Computed values

| formula | space group | case | expt. | theory | remark | result |
|---|---|---|---|---|---|---|
| rhombohedral Sc4PdCu2Ga | R-3m, rhombohedral | - | - | PET-OMat-S (machine-learned potential) | - | C44 35.06 GPa; isotropic Poisson ratio (VRH) 0.315; polycrystalline longitudinal sound velocity 5.026 km s⁻¹; polycrystalline shear wave velocity 2.613 km s⁻¹; Debye temperature Θ_D from the average sound velocity 332.5 K |
| RbPdF6 | - | (11-20) film, about 8 Å thick (on the ordered crystal's own axes) | - | GAM | - | theoretical E_gap 0.0 eV |
| tetragonal Ba4SrZn5 | P4/mmm, tetragonal | (110) facet, slab thickness = 5.6 Å | - | HSE12s | - | electron work function 2.4 eV |
| 6H-ZnS | P63mc | Be substituting for Zn (site 2 of 3), 1 in 18 | undoped ZnS (6H, P63mc): band gap 3.84 eV | DSH | - | theoretical maximum gap around the Fermi energy 4.063 eV; theoretical occupied-unoccupied gap 4.063 eV |
| orthorhombic BaMg2S3 | Immm, orthorhombic | (010) facet, slab thickness = 5.2 Å | - | MACE-MPA-0 (machine-learned potential) | - | surface energy per unit area 0.3 J/m^2 |
| monoclinic CsNbP2O8 | C2/m, monoclinic | N substitutional on O (site 1 of 3), 1-in-24 replacement | - | r2SCAN meta-GGA | - | a 8.853 angstrom; b lattice parameter 5.253 angstrom; unit cell dimension c 8.836 angstrom; average nearest-neighbor distance at the doped site 1.619 angstrom; relative variation of the volume per atom 0.868 % |
| Pd10Sn2TeSe3 | Amm2 | - | - | PET-OMat-S (machine-learned potential) | doubtful: it includes the strain energy of another functional's geometry | formation energy from the elements -0.4 eV per atom |
| CuGePSe | R3m | (11-20) surface, 13.4 Å film | - | HSE06 hybrid DFT | doubtful | theoretical smallest valence-to-conduction band gap at the same k-point 0.579 eV |